PBE0-D3(BJ)/SMD//B3LYP-D4 with no outer waters run on the aqueous equilibrium [Ga(C2H4NO2)2(H2O)2]⁺ + C2H4NO2⁻ ⇌ [Ga(C2H4NO2)3] + 2 H2O, ligand, in any protonation state: glycinate (remark: the same calculation in ωB97M-V/SMD missed its lab check; the method's mean absolute error on like measurements is 10.0 log units) finished: log10 of the complex formation constant at 25 °C = 17.6
r2SCAN ΔSCF on r2SCAN+rVV10 geometries run on bare Ru(0001) slab, N atom (bonded to 2 C and Zr) of intact adsorbed ZrCp(NMe2)3, coverage 0.99 per nm² (remark: its lab check passed, but had no case like this; partly dissociated, with a bond stretched by over 18%; the hole is probably overscreened in this small cell; a charge-transfer final state, so the main line may lie higher) finished: binding energy of the N 1s photoemission line (zero at the Fermi level, calibrated using one measured line) = 398.02 eV
r2SCAN with a full core hole run on reduced-density amorphous InGaZnO₄ (ρ = 5.53 g cm⁻³), O atom (neighbours Zn at 1.89 Å (which has 4 O), Zn at 1.94 Å (4 O), In at 2.19 Å (6 O), In at 2.21 Å (5 O)), defect-free, quenched sample 5, 1 eV broadening, energy scale calibrated to ZnO's measured peak (remark: such values missed their lab check; a learned potential made the glass) finished: rising-edge energy at 0.25 Mb in the O K-edge absorption spectrum = 531.73 eV, E_centroid (O K-edge XAS, 528–548 eV) = 538.64 eV, location of the 1st of 3 maxima in the O K-edge absorption cross-section = 534.9 eV, absorption peak position E_peak at the O K edge (peak 2 of 3) = 537.3 eV, O K-edge absorption peak energy (3rd of 3 peaks) = 541.2 eV
TASK run on Si vacancy near the SiO₂/Si(111) interface, 4.7 Å into the Si from interface 2, at a site bonded to 4 Si (remark: one site in one model; the same calculation in HSE06 missed its lab check) finished: effective correlation energy U (negative for negative-U behavior), charge state 0 = 1.06 eV, effective correlation energy U (negative for negative-U behavior), charge state -1 = 0.53 eV
DFT-HSE06 run on orthorhombic disilicon dinitride oxide (Si₂N₂O) (Cmc2₁), carbon substituting for nitrogen complexed with antisite oxygen on the nitrogen sublattice, charge +1, spin 1/2, about C1 symmetry, nucleus: N with 3 Si at 1.69 to 1.74 Å, 2.82 Å from the atom with the most spin finished: ¹⁴N HFC principal value Aii (lowest in magnitude) = 5.67 MHz, ¹⁴N A-tensor eigenvalue of intermediate magnitude = 5.72 MHz, largest-magnitude principal value of the ¹⁴N hyperfine tensor = 10.9 MHz, core-polarization contribution to the ¹⁴N isotropic hyperfine coupling constant = -1.50 MHz
DFT-PBEsol run on Rh (Fm-3m), Ar on Rh's site at the 1/2⟨110⟩ edge dislocation, Burgers vector 1/2⟨110⟩, line along ⟨112⟩, glide plane (111), one defect per 9.3 Å of line finished: bulk value of the shortest Ar bond length = 2.74 Å, Löwdin charge of Ar in the bulk = 0.33 e
PBEsol on HSE06 geometries run on cubic yttrium oxide (Ia-3), aluminum substituting for yttrium complexed with aluminum substituting for yttrium, charge +1, spin 1/2, on the Y site with 6 O at a mean 2.28 Å and the Y site with 6 O at a mean 2.28 Å, about C1 symmetry, nucleus: O with 1 Al at 1.82 Å and 2 Y at 2.33 to 2.35 Å, 2.84 Å from the atom with the most spin (remark: a lower, rearranged state exists) finished: isotropic ¹⁷O hyperfine constant A_iso = -10.3 MHz, axial component of the ¹⁷O hyperfine tensor, (A∥ − A_iso)/2 = -23.8 MHz, ¹⁷O quadrupolar coupling constant CQ = -1.73 MHz, spin density integrated over the atom's Voronoi cell = 0.158 electrons
r2SCAN on r2SCAN+rVV10 geometries run on MoTe₂ (2H polytype, P63/mmc) containing 2.6×10²⁰ Nb atoms per cm³ on 2% of its Mo lattice sites, bulk layered crystal, periodic array of neutral dopants, at the undoped r2SCAN+rVV10 lattice, no spin-orbit coupling (remark: the same calculation in HSE06 missed its lab check) finished: rigid-band m*_opt of the dopant-free host at matched hole concentration = 1.30 mₑ, unscreened free-carrier plasma energy from rigid emptying of the undoped host's valence bands to the same hole concentration = 0.524 eV
DFT-HSE06 run on cubic diamond (carbon), beryllium at a substitutional site complexed with magnesium at a substitutional site, in its lowest form at each charge finished: algebraically smallest eigenvalue of Pij, the elastic dipole tensor, in the -1 charge state with EF at the valence-band edge (positive if the crystal expands) = 20.0 eV, middle principal elastic dipole moment at charge -1, Fermi level at VBM (sign convention: positive expands the crystal) = 32.1 eV, largest eigenvalue of the defect force-dipole tensor at charge -1, with the Fermi level at the valence band edge (positive when the defect expands the lattice) = 42.1 eV
DFT-r2SCAN run on amorphous Ga-Zn oxide (Ga:Zn = 5:1), H atom (neighbours Zn at 1.73 Å (which has 3 O), Ga at 1.81 Å (3 O); nearest O at 2.55 and 2.77 Å) at an O vacancy holding one H (charge 0; as H on metal; the missing O was bonded to 2 Ga and 1 Zn; nearest metals Ga at 1.6 Å, Ga at 1.9 Å, Zn at 2.3 Å, Ga at 3.0 Å and Ga at 3.3 Å) (remark: a learned potential made the glass; this form is never the stable one in HSE06) finished: s contribution to the local spin moment in the PAW sphere = 0.069 electrons
DFT-HSE06 run on c-silicon, interstitial silicon, net spin 1 μB at charge +1 and 0 μB at charge 0, in a metastable form at charge +1 (remark: one charge is never the lowest (negative U); such energies were too low in their lab check) finished: vertical transition energy for radiative electron capture, initial charge state +1 = 0.33 eV, vertical photoionisation energy for electron release from charge state 0 = 1.11 eV, vertical photoionization energy for hole emission from charge state +1 = 0.80 eV
PBEsol on r2SCAN geometries run on Mo2C (Pbcn), Li on Mo's site (remark: not checked against measurements) finished: Li impurity formation energy, referenced to bulk Li and bulk Mo = 0.91 eV
ωB97X-D3(BJ) run on transition state of the gas-phase reaction Ru(tmm)(CO)2 + HOSiH2OSiH2OH → RuH(OSiH2OSiH2OH)(tmm)(CO)2, triplet path; second reactant: a molecular model of a pair of neighbouring silanols; surface modeled: silica; tmm: trimethylenemethane finished: forming-bond Ru-O Mayer BO = 0.30
HSE06 on r2SCAN geometries run on non-crystalline In-Zn oxide of metal composition In:Zn = 1:1, hydroxyl's H at interstitial H (charge -1; with two electrons trapped on metals) (remark: such values missed their lab check, which had only other elements; a learned potential made the glass; most sites may ionize in a larger cell; some sites aren't minima in HSE06; most sites include a lasting rearrangement of the glass; most sites are probably less stable than at charge +1) finished: site-averaged ²H quadrupolar coupling magnitude abs(C_Q) over 7 sites with the host O bonded to 3 In = 0.245 MHz, mean magnitude of the ²H quadrupolar coupling constant C_Q over the 3 sites whose O is bonded to 1 In and 2 Zn = 0.251 MHz, site-averaged ²H quadrupolar coupling magnitude abs(C_Q) over 4 sites with the host O bonded to 3 Zn = 0.234 MHz
DFT-PBEsol run on Mg at the Σ5 (210)[001] symmetric tilt grain boundary in bcc W, one solute atom per 0.90 nm² (remark: only its sign in r2SCAN was checked against measurements) finished: solute-induced change in the work of separation per solute atom in the Rice-Wang model, solute staying where cleavage leaves it (negative = embrittling) = -0.79 eV
r2SCAN ΔSCF on r2SCAN+rVV10 geometries run on (101) surface of α-cristobalite SiO₂ with a single-silanol density of 4.9 nm⁻², C atom (in C4H11HfO2; bonded to 3 H and C; one of 2 alike) of the adsorbed product of the step O-Hf(OEt)3* → O-HfH(OEt)2* + MeCH=O (earlier: Hf(OEt)4 monomer binds at O-H and loses OEt as EtOH), coverage 0.61 per nm² (remark: its lab check passed, but had no case like this; the product may have lower forms) finished: EB(C 1s) (adsorbate-free surface E_vac = 0, calibrated to one experimental line) = 290.31 eV